Computed values

1. SiO2 with TON topology at a temperature of 296 K and a pressure of 1 bar: PBE-D3(BJ) ΔE vs. quartz 7.45 kJ/mol per T
2. AlPO4 with the CAN topology at 293 K and 3.4 bar: PBE-D3(BJ) ΔE vs. quartz 10.4 kJ/mol per T
3. ATS-type BPO4 molecular sieve at 8 bar and 420 K: PBE-D3(BJ) ΔE vs. quartz 2.84 kJ/mol per T